Computed values

With Hartree-Fock, we obtain for Ba3SiBr2 (space group Immm) (remark: doubtful) a computed minimum direct energy gap of 4.553 eV.
Calculations on CaIrGaSn (space group Cmc2₁, no. 36) (P = 2 GPa) with rev-vdW-DF2 yield a density of states within about 0.2 eV of the Fermi energy of 0.474 states/eV per atom.
Calculations on PtI2Br (space group C2/c) (+1% biaxial strain in the (001) plane) with hybrid DFT (HSE06) yield a distance from iodine to the furthest atom in its first coordination sphere of 3.478 Å.
Calculations on Na₂ZnTiTe₄ (space group I4̄, no. 82) with hybrid DFT (HSE06) yield a ΔEf of -0.77 eV atom⁻¹.